Ba3CaTe4 in Cmmm, orthorhombic by LDA (VWN) → calculated band gap 1.44 eV
AlN4Sc2Y in R-3m, rhombohedral, (10-10) biaxial strain, ε = +1.6% by r²SCAN+D3(BJ)-ATM → volume 11.6 Å³ per atom